## Al7BN8 (Cm), interstitial W, ordered alloy
r2SCAN results
remark: this charge state isn't settled
nearest-neighbour distance dNN of W (neighbour: N), charge +6: 1.80 angstrom
nearest-neighbour distance dNN of W (neighbour: N), charge +5: 1.79 angstrom
nearest-neighbour distance dNN of W (neighbour: B), charge +2: 1.95 angstrom
nearest-neighbour distance dNN of W (neighbour: B), charge +1: 1.89 angstrom
nearest-neighbour distance dNN of W (neighbour: B), charge 0: 1.83 angstrom
nearest-neighbour distance dNN of W (neighbour: B), charge -1: 1.85 angstrom